DFT results

According to DFT-PBEsol, diffusion of the Si self-interstitial along the coincidence interface of Si-terminated NiSi2(111) with N-terminated TiN(111) (commensurate 7:12 interface supercell, rotated 10.9°, TiN strained -2.8%/-2.8%) (remark: the same calculation in r2SCAN missed its lab check; an idealized interface; the defect's lowest form includes an antisite, and might come apart) has an E_segr vs the same defect in bulk NiSi2 (<0 = bound) of -4.06 eV. At the DFT (r2SCAN) level, diffusion of the interstitial H along the coincidence interface of Si-terminated NiSi2(111) with Si-terminated 3C-SiC(111) (commensurate 9:13 interface supercell, rotated 13.9°, SiC strained 2.9%/2.9%) (remark: this method missed its lab check; an idealized interface; some host atoms leave their sites in the lowest form) shows an E_segr vs the same defect in bulk NiSi2 (<0 = bound) of -1.35 eV.